First-principles data

formula, system, theory, remark, transition level above valence band of amorphous Al2O3 (+1/0) [eV]
"vacant O site with 2 N occupying 2 adjacent O sites, near the amorphous Al2O3/amorphous SiO2 interface", 1.2 Å into the amorphous Al2O3 from interface 1, HISS, one site in one model; includes a wider rearrangement of the stack; the same calculation in HSE06 missed its lab check, 2.48